Simulation summary

According to r²SCAN, monoclinic O4 Pb1 Tc1 (space group #14) has an atomic volume of 15 Å3/atom.

At the r²SCAN level, monoclinic C4 Ca2 La1 Ru1 (space group #12) shows an atomic volume of 17 Å3/atom.

According to r2SCAN+rVV10, CICl2F3 (space group Cmce) has an atomic volume of 20 Å3/atom.

According to r²SCAN, rhombohedral Ba2 O6 Re1 Tl1 (space group #148) has an atomic volume of 17 Å3/atom.

At the r²SCAN level, hexagonal Al9 Ca1 Pd1 (space group #194) shows an atomic volume of 18 Å3/atom.

At the r²SCAN level, trigonal Mn1 O6 Os1 Rb1 (space group #149) shows an atomic volume of 15 Å3/atom.

According to r²SCAN, Nb2Cr4Si5 (space group Ibam) has an atomic volume of 13 Å3/atom.

At the r²SCAN level, Pd6AuSb (space group P-6m2) shows an atomic volume of 16 Å3/atom.

At the r²SCAN level, monoclinic Ag3 Cl6 In1 (space group #14) shows an atomic volume of 23 Å3/atom.

According to r²SCAN, cubic Ag1 Ca1 Ga1 Mg1 (space group #216) has an atomic volume of 21 Å3/atom.

At the r²SCAN level, Ag2CuS2 (space group Immm) shows an atomic volume of 20 Å3/atom.

At the r²SCAN level, tetragonal Al7 Au1 Ca2 (space group #99) shows an atomic volume of 20 Å3/atom.